Calculated properties

With DFT-r2SCAN, we obtain for a (100)-oriented surface of WNbSi₄ (C2/m) (16.0 Å film) a density of states within about 0.2 eV of the Fermi level of 0.411 states/eV per atom.
With DFT-PBEsol, we obtain for MoV₂NbO₆ (R3) (remark: doubtful) a lattice constant a of 4.841 Å and a lattice constant c of 15.23 Å.
With DFT-r2SCAN, we obtain for a (001)-oriented surface of ReSTe (F4̄3m) (10.0 Å film) a mean distance to the nearest neighbour of 2.462 Å, a distance between the film's outermost nuclei of 8.209 Å and a shortest distance between two atoms of 2.273 Å.
Calculations on the (100) surface of tetragonal WSi2 (I4/mmm) (9.7 Å film) with DFT-PBE yield a surface energy of 2.67 J/m2.
With DFT-PBE, we obtain for a (110)-oriented surface of tetrataenite (FeNi) (10.7 Å film) a mean distance to the nearest neighbour of 2.489 Å, a distance between the film's outermost nuclei of 8.861 Å and a shortest distance between two atoms of 2.468 Å.
With DFT-PBEsol, we obtain for a Sb-for-As substitution in α-Rh₂As (1 in 8) a substitution energy of 0.68 eV.
With DFT-PBE, we obtain for a (112̄0)-oriented surface of CuPt (P6̄m2) (6.8 Å film) a density of states within about 0.2 eV of the Fermi level of 0.777 states/eV per atom.
With rev-vdW-DF2, we obtain for a Sb-for-Se substitution (next to 3 Pt) in PtHfSe₄ (P3̄m1) (25% Sb) a density of states within about 0.4 eV of the Fermi level of 0.454 states/eV per atom.